Simulation summary

* Nb4MnC2S4 in P2/m: DFT (r2SCAN) cell volume per atom 15.4 Å3/atom